Calculated properties

## ScGaN2 [P3m1], -1% biaxial strain in the (11-20) plane
BLYP results
cell volume per atom: 13.6 Å³ per atom